First-principles data

Q: What does HISS give for VAu in P4/nmm (remark: doubtful: the cell isn't fully relaxed)?
A: The D(E) averaged from about 0.2 eV below to about 0.2 eV above EF is 0.352 states/eV per atom, the spin polarisation of the electronic states near the Fermi level is 20.26 % and the highest spin magnetic moment among all atomic sites is 2.460 Bohr magnetons.

Q: What does r²SCAN give for Sr2Hf3O8 in C2/m, #12 (P = 1.5 GPa)?
A: The static relative permittivity is 13.8.

Q: What does HSE give for MgAuZn2Se4 in I-42m, #121 (+2.4% biaxial strain parallel to (001))?
A: The D(E) averaged from about 0.2 eV below to about 0.2 eV above EF is 0.605 states/eV per atom, the strain energy per atom is 4.287 meV/atom and the mean in-plane stress (negative in compression) is 1.075 GPa.

Task: estimate the DD-RSH-CAM result for GaAl2P3 in P3m1 (-2.4% biaxial strain in the (0001) plane).
Answer: calculated electronic band gap 2.06 eV

Q: What does HSE give for TiPd in P4/nmm, #129 (constrained to the TiAg lattice)?
A: The calculated electronic band gap is 0.00 eV.

Task: estimate the SevenNet-l3i5 (machine-learned potential) result for Rb2MgCdF6 in Fm-3m.
Answer: polycrystalline longitudinal sound velocity 4.829 km s⁻¹, isotropic aggregate VS 2.653 km s⁻¹ and θD from elastic constants 350.1 K

Q: What does GGA-PBEsol give for SrBe2PAs in I4mm?
A: The K0 is 71 GPa.

Task: estimate the r²SCAN result for Ag2TlBiI4Br2 in P1.
Answer: lowest zone-center optical phonon frequency (negative if imaginary) 21.19 cm-1, average ε∞ 5.142 and mean long-wavelength refractive index 2.268

Q: What does PET-OMat-S (machine-learned potential) give for InAl2NAs2 in P3m1, #156?
A: The V/N is 20.7 A^3/atom.

Task: estimate the HSE result for Ir4Bi4SeS3 in R3, #146.
Answer: volumetric mass density 12.48 g cm⁻³, ⟨dNN⟩ 2.520 Å, lattice constant a 8.780 Å, cell parameter along the c axis 10.64 Å, mean separation ⟨d⟩ between selenium and its 4 closest neighbors 2.554 Å and mean separation ⟨d⟩ between sulfur and its 4 closest neighbors 2.503 Å

Q: What does PET-MAD-S 1.6 (machine-learned potential) give for InGaB2As4 in Amm2?
A: The V/N is 19.1 A^3/atom.

Task: estimate the SevenNet-l3i5 (machine-learned potential) result for MgZrSe2 in P63/mmc, #194.
Answer: VRH shear modulus G 37.41 GPa, Young's modulus E in the Hill approximation 97.32 GPa, elastic tensor component C11 126.0 GPa, elastic tensor component C12 59.77 GPa, elastic tensor component C13 51.95 GPa and elastic tensor component C33 154.2 GPa

Task: estimate the r²SCAN result for Cs5H4F in C2/m, #12 (remark: doubtful).
Answer: harmonic average of the effective mass of holes over crystal directions 1.405 mₑ

Task: estimate the optB86b-vdW result for MgBi2Te4 in R-3m, #166 (strained +1.2% in shear between [0001] and [1-100]).
Answer: strain energy per atom 0.363 meV/atom and shear stress τ 0.305 GPa

Task: estimate the HSE result for MgY2SnN4 in I-42m.
Answer: calculated Eg (direct) 2.904 eV, harmonic average of the effective mass of holes over crystal directions 1.806 mₑ, VRH shear modulus G 38.37 GPa, Young's modulus E in the Hill approximation 104.0 GPa, elastic tensor component C11 152.6 GPa and elastic tensor component C12 102.0 GPa

Task: estimate the Tersoff (force field) result for GeSi5 in Imm2, #44 (-0.75% axial strain in the [010] direction).
Answer: V/N 20.4 A^3/atom

Task: estimate the HSE result for Ti2AuZn in I4/mmm.
Answer: calculated electronic band gap 0.00 eV

Q: What does r²SCAN give for α-W2C in P-3m1?
A: The in-plane ρ0 × λ (⊥ c) is 8.269 10⁻¹⁶ Ω m² and the ρλ along the c-axis is 5.835 10⁻¹⁶ Ω m².

Q: What does GGA-PBEsol give for Al2Ga2PAs2Sb in P1?
A: The average electron effective mass is 0.12 mₑ.

Task: estimate the GGA-PBEsol result for CaCd2Zn2Te5 in R3m, #160.
Answer: V/N 33.0 A^3/atom

Task: estimate the HSE result for Ge4SnSi2C in Pm.
Answer: enthalpy of formation 0.44 eV/atom

Q: What does GGA-PBEsol give for Rb2LuGaBr6 in R-3, #148 (remark: doubtful: the cell is unstable against strain in DFT)?
A: The elastic tensor component C11 is 25.72 GPa, the elastic tensor component C12 is 19.72 GPa, the elastic tensor component C13 is 11.99 GPa, the elastic tensor component C33 is 16.94 GPa and the elastic tensor component C44 is -7.96 GPa.

Q: What does HSE give for Ga3AlAsSb3 in Pmm2, #25?
A: The calculated electronic band gap is 0.87 eV.

Task: estimate the GGA-PBEsol result for TiAgGa in P4/nmm.
Answer: enthalpy of formation -0.20 eV/atom

Q: What does SevenNet-0 (machine-learned potential) give for V3TaN in Pm-3m, #221 (remark: without LO-TO splitting)?
A: The maximum zone-center phonon frequency (no LO-TO splitting) is 517 cm-1.

Task: estimate the r²SCAN result for D022 niobium trialuminide.
Answer: lattice constant a 3.834 Å, cell parameter along the c axis 8.578 Å, volumetric mass density 4.579 g cm⁻³, ⟨dNN⟩ 2.711 Å, min. Nb–1NN distance 2.711 Å and maximum first-shell bond length around niobium 2.876 Å
When it is measured, a = 3.841, c = 8.641 Å. When NbAl3 (DO22, I4/mmm) is measured, the density is 4.5 g/cm³ (approximate).

Q: What does GGA-PBEsol give for KAgAl2S4 in I-42m, #121?
A: The V/N is 23.0 A^3/atom.

Task: estimate the LDA result for Cs2RbBr3 in P-3m1, #164.
Answer: average electron effective mass 0.33 mₑ

Q: What does AM05 give for Na2H6GeO6 in R-3, #148?
A: The average ε∞ is 2.760, the mean long-wavelength refractive index is 1.661 and the signed birefringence (nε − nω) is 0.037.

Q: What does rVV10 give for zirconium tungstate (ZrW2O8) in P-3m1, #164 (remark: doubtful: it relaxed to a cell whose proportions differ from the given one's by over 8%)?
A: The elastic tensor component C44 is -7.44 GPa.

Q: What does GGA-PBEsol give for Zn2Y2Cu2As3P in Cm, #8 (-2% biaxial strain parallel to (001))?
A: The V/N is 18.2 A^3/atom.

Task: estimate the MACE-MPA-0+D3(BJ) (machine-learned potential) result for Rb2TaNbS6 in Imm2, #44 (remark: doubtful: it relaxed to a cell whose proportions differ from the given one's by over 8%).
Answer: enthalpy of formation -1.08 eV/atom